Calculated properties

Compound, System, Method, Remark, Areal energy density of the domain wall [mJ/m²], "Barrier for the whole wall to move one step, with oxygen staying in its cation tetrahedron [mJ/m²]", "Polarization discontinuity across the wall, O retained in its cation tetrahedron [μC/cm²]"
the 180° domain wall on (010) in polar orthorhombic (Pca21) ZrO2, "with the tetragonal pattern reversed and the polar layers in register, which is locally Pbca, at +1% biaxial strain across the polar axis", GGA-PBEsol, not checked against measurements, 1.9, 495.0, 101.5
the 180° domain wall on (110) in polar orthorhombic (Pca21) Hf0.5Zr0.5O2, "with the tetragonal pattern kept and the polar layers in register, cations ordered in planes that alternate along c", r²SCAN, not checked against measurements, 321.2, 64.0, 103.7